With r2SCAN, we obtain for Mg6CrN5 (P63/mcm) a m* of holes parallel to the (001) plane of 32 mₑ.
Calculations on TlScI4 (C2/m) with r2SCAN+rVV10 yield a m_h* (13° from c) of 0.27 mₑ, a hole eff. mass (b direction) of 1.3 mₑ and a valence-band hole effective mass at an angle of 13° to the reciprocal axis a* of 1.8 mₑ.
Calculations on KCuIF (P3m1) with r2SCAN+rVV10 yield a m* of holes parallel to the (001) plane of 0.76 mₑ.
Calculations on KLiSi2O5 (P21) with r2SCAN yield a m_h at 18° to the (001) plane normal of 13 mₑ and a hole eff. mass (b direction) of 14 mₑ.
With r2SCAN+rVV10, we obtain for zirconium disulphide (P63/mmc) a m* of holes parallel to the (001) plane of 1.3 mₑ and a hole eff. mass (c direction) of 0.38 mₑ.
Calculations on Na2Tl2MnO6 (C2/m) with r2SCAN yield a hole eff. mass (b direction) of 3.9 mₑ, a valence-band hole effective mass at an angle of 16° to the reciprocal axis a* of 8.1 mₑ and a m_h* (16° from c) of 18 mₑ.
With r2SCAN, we obtain for Na4LiIO6 (C2/m) a hole effective mass along a direction 11° from [101] of 2.5 mₑ and a hole effective mass along a direction 10° from [10−1] of 3.8 mₑ.
Calculations on KBa2Cr2F11 (I4/mmm) with r2SCAN+U yield a m* of holes parallel to the (001) plane of 23 mₑ.
Calculations on CsCeCuS3 (Cmcm) with r2SCAN+rVV10 yield an a-axis hole effective mass of 1.2 mₑ, a hole eff. mass (b direction) of 2.6 mₑ and a hole eff. mass (c direction) of 3.8 mₑ.
With r2SCAN, we obtain for ZnInPS (R3m) a m* of holes parallel to the (001) plane of 0.35 mₑ and a hole eff. mass (c direction) of 2.4 mₑ.
With r2SCAN+U, we obtain for Bi5FeTi3O15 (Cm) a hole eff. mass (b direction) of 0.59 mₑ and an a-axis hole effective mass of 1.1 mₑ.
Calculations on Na3P4 (R-3c) with r2SCAN yield a m* of holes parallel to the (001) plane of 1.7 mₑ and a hole eff. mass (c direction) of 2.8 mₑ.
With r2SCAN, we obtain for M'-gadolinium orthotantalate a hole effective mass at 40° from the a axis of 1.4 mₑ, a hole eff. mass (b direction) of 3.2 mₑ and a m_h at 40° to the (001) plane normal of 4.3 mₑ.
Calculations on Na2Cu2ZrS4 (C2/m) with r2SCAN yield a hole eff. mass (b direction) of 0.35 mₑ, an a-axis hole effective mass of 1.6 mₑ and a hole effective mass m_h* normal to the (001) plane of 13 mₑ.
Calculations on BaSrBiSbO6 (R3) with r2SCAN yield a m* of holes parallel to the (001) plane of 0.99 mₑ and a hole eff. mass (c direction) of 1.1 mₑ.
With r2SCAN+rVV10, we obtain for Na7O2I3 (Cmmm) a hole eff. mass (c direction) of 3.9 mₑ and an a-axis hole effective mass of 4.6 mₑ.
Calculations on CaMn2(P2O7)2 (P1) with r2SCAN+U yield a valence-band hole effective mass at an angle of 21° to the reciprocal axis a* of 12 mₑ and a m_h* (10° from c) of 19 mₑ.
Calculations on Sr2Fe3O3Se2 (Pbam) with r2SCAN yield an a-axis hole effective mass of 19 mₑ, a hole eff. mass (c direction) of 29 mₑ and a hole eff. mass (b direction) of 36 mₑ.
Calculations on bismuth trioxide (P-421c) with r2SCAN yield a m* of holes parallel to the (001) plane of 4.9 mₑ and a hole eff. mass (c direction) of 3.5 mₑ.
With r2SCAN, we obtain for KAg2SbS3 (P-1) a valence-band hole effective mass at an angle of 24° to the reciprocal axis a* of 0.75 mₑ, a hole effective mass along a direction 13° from [01−1] of 1.5 mₑ and a hole effective mass along a direction 20° from [1−1−1] of 3.3 mₑ.
With r2SCAN+rVV10, we obtain for LiScTeSe (P3m1) a m* of holes parallel to the (001) plane of 0.30 mₑ and a hole eff. mass (c direction) of 3.9 mₑ.
With r2SCAN+rVV10, we obtain for KSbSeS (C2) a hole effective mass at 14° from the a axis of 0.65 mₑ, a hole eff. mass (b direction) of 0.82 mₑ and a m_h at 14° to the (001) plane normal of 2.0 mₑ.
With r2SCAN+U+rVV10, we obtain for KCoScBr6 (C2) a hole eff. mass (b direction) of 4.8 mₑ and an a-axis hole effective mass of 6.0 mₑ.
Calculations on LiTl4I5 (R-3m) with r2SCAN+rVV10 yield a m* of holes parallel to the (001) plane of 0.39 mₑ and a hole eff. mass (c direction) of 0.38 mₑ.
Calculations on ZnHfN2 (I41/amd) with r2SCAN yield a m* of holes parallel to the (001) plane of 0.45 mₑ and a hole eff. mass (c direction) of 1.6 mₑ.
With r2SCAN, we obtain for Na2BeSe2 (Ibam) a hole eff. mass (c direction) of 1.2 mₑ, an a-axis hole effective mass of 2.9 mₑ and a hole eff. mass (b direction) of 9.6 mₑ.
Calculations on ZnTi2Sn2O7 (C2/c) with r2SCAN+rVV10 yield a hole effective mass along a direction 11° from [101] of 0.99 mₑ, a hole effective mass along a direction 10° from [10−1] of 2.2 mₑ and a hole eff. mass (b direction) of 2.7 mₑ.
Calculations on Ba2GeS4 (Pnma) with r2SCAN+rVV10 yield a hole eff. mass (b direction) of 0.34 mₑ, a hole eff. mass (c direction) of 3.0 mₑ and an a-axis hole effective mass of 6.0 mₑ.
Calculations on C16H6F4N4 (P21/c) with r2SCAN+rVV10 yield a hole effective mass along a direction 15° from [101] of 2.5 mₑ, a hole eff. mass (b direction) of 8.0 mₑ and a hole effective mass along a direction 14° from [10−1] of 10 mₑ.
Calculations on CuAlSiSe4 (I-4) with r2SCAN yield a m* of holes parallel to the (001) plane of 2.0 mₑ and a hole eff. mass (c direction) of 1.6 mₑ.
With r2SCAN, we obtain for Li2Dy2ZrS6 (C2/m) a m_h at 5° to the (001) plane normal of 0.49 mₑ, a hole effective mass at 5° from the a axis of 2.1 mₑ and a hole eff. mass (b direction) of 2.1 mₑ.
Calculations on Nd2Mo2O7 (I41/a) with r2SCAN+U yield a m* of holes parallel to the (001) plane of 1.4 mₑ and a hole eff. mass (c direction) of 4.1 mₑ.